Simulation summary

DFT (r2SCAN) predicts that Mg5Ir2O11B2 in C2/m, monoclinic has a density of 5.97 g/cm³, an energy above competing phases of 215 meV/atom and a cohesive energy of 5.50 eV/atom.
DFT (r2SCAN) predicts that ZrIrH7 in C2/m has a volume of 9.7 Å³ per atom.